Calculated properties

[HSE06 on r²SCAN geometries] low-density amorphous structure of InGaZnO₄ at 5.53 grams per cubic centimetre, O atom (of a hydroxyl; neighbours Zn at 1.93 Å (which has 4 O), Ga at 1.96 Å (5 O); H at 0.981 Å; 0.98 Å from the defect) at interstitial H (charge -1; as a hydroxyl; nearest metals Ga at 2.4 Å, Zn at 2.5 Å, Zn at 2.5 Å, Zn at 2.9 Å and Ga at 3.1 Å) (remark: such values missed their lab check; a learned potential made the glass; it may ionize in a larger cell; metals trap two of the electrons, and in HSE06 such forms are almost never as stable as charge +1; includes a lasting rearrangement of the glass; the sign means little, as η is near 1): quadrupole coupling C_Q of ¹⁷O = 6.30 MHz, field-gradient asymmetry η = 0.82